Crystal	Symmetry	System	Method	Remark	Formation energy from the elements [eV/atom]	measured
AuCu3-type LaTl₃	-	-	PET-OMAD-S (machine-learned potential)	-	-0.34	formation enthalpy = -43.27 kcal/mol, or -0.4691 eV/atom (AuCu3 type, 298 K, DTA)
orthorhombic ordered In₀.₂₅Ga₀.₅Al₀.₂₅Sb	Pmm2, No. 25	-	PBE+D3(BJ)	doubtful: it includes the strain energy of another functional's geometry	-0.08	-
ScB2N3	C2/m	-	rev-vdW-DF2	doubtful: the cells may differ in a second way, such as a distortion that only some of them made, so their differences needn't come from the stated change	-1.05	-
monoclinic intermetallic AgAl₃	C2/m, No. 12	started as C2/m	r²SCAN	doubtful: it includes the strain energy of another functional's geometry	0.02	-
monoclinic lutetium tantalate	Pc, No. 7	-	r²SCAN	-	-3.52	-
NiSc2SnO6	P-6m2	-	PBEsol	-	-2.31	-
rhombohedral intermetallic Ru₄Mo₃	R-3m, No. 166	-	PBEsol	-	0.15	-
trigonal ordered Sn₁.₅Ge₀.₅C	P3m1, No. 156	-	PET-MAD-S 1.6 (machine-learned potential)	-	0.70	-
orthorhombic ordered CdS₀.₅Se₀.₅	Amm2, No. 38	-	rev-vdW-DF2	-	-0.43	-
monoclinic Mg₃N₂O₈	P2₁/c, No. 14	-	PBEsol	doubtful: it includes the strain energy of another functional's geometry	-1.29	-
GeSi5C5Sn	P3	-	PET-OMat-S (machine-learned potential)	-	0.10	-
Nb2SSe2Te	P3m1	P3m1 order with 27% unlike pairs	rev-vdW-DF2	-	-0.83	-
tetragonal ordered Hf₀.₂Zr₀.₈Se₂	I4/m, No. 87	-	SevenNet-0 (machine-learned potential)	-	-1.18	-
Na6GeO	P-6m2	-	r²SCAN	doubtful: it includes the strain energy of another functional's geometry	-0.31	-
tetragonal intermetallic MgIn₃	I4/mmm, No. 139	-	PBE+D3(BJ)	-	-0.05	-
monoclinic YInGa₆N₈ (yttrium indium gallium nitride)	C2/m, No. 12	-	SevenNet-0 (machine-learned potential)	-	-0.20	-
MoWS2Se2	P-6m2	-	PBE	doubtful: it includes the strain energy of another functional's geometry	-0.69	-
tetragonal KYTi₂O₆ (potassium yttrium titanium oxide)	I-42m, No. 121	-	AM05	doubtful: it includes the strain energy of another functional's geometry	-3.09	-
trigonal S₂Se₂SnZr	P3m1, No. 156	-	r²SCAN+rVV10	doubtful: it includes the strain energy of another functional's geometry	-1.10	-
tetragonal As₂GaIn₂Sb	I-4m2, No. 119	-	r²SCAN+rVV10	doubtful: it includes the strain energy of another functional's geometry	-0.26	-
tetragonal Sc₂Ru₃Co₃C₂ (scandium ruthenium cobalt carbide)	P-4m2, No. 115	-	revPBE	-	-0.29	-
orthorhombic Na₂FeO₃ (sodium iron oxide)	Cmc2₁, No. 36	-	PBEsol	-	-1.46	-
Ti4Ge3C	Pm	-	PBE	-	-0.23	-
rhombohedral HNaO₆P₂	R32, No. 155	-	PBEsol	-	-1.40	-
trigonal intermetallic PdInSn₂	P-3m1, No. 164	-	WC	-	-0.29	-
orthorhombic intermetallic PrNiGa	Pnma, No. 62	-	PBE	-	-0.54	-
rhombohedral Mg₅Hg₂O₇ (magnesium mercury oxide)	R-3m, No. 166	-	PBEsol	-	-2.02	-
Cd5SeTe4	R3m	-	PET-OMAD-S (machine-learned potential)	-	-0.41	-
tetragonal Sr₂ZrTaO₆ (strontium zirconium tantalum oxide)	P4/mmm, No. 123	-	SevenNet-0 (machine-learned potential)	-	-3.05	-
tetragonal BiF₂I₂Na	P4mm, No. 99	-	SevenNet-l3i5 (machine-learned potential)	doubtful: it relaxed to a cell whose proportions differ from the given one's by over 8%	-1.62	-
trigonal WSnSe₄ (tungsten tin selenide)	P3m1, No. 156	-	rSCAN	doubtful: it includes the strain energy of another functional's geometry	-0.27	-
monoclinic Ga₂LuN₁₂Sc₈Y	C2/m, No. 12	-	PET-OMat-S (machine-learned potential)	-	-1.56	-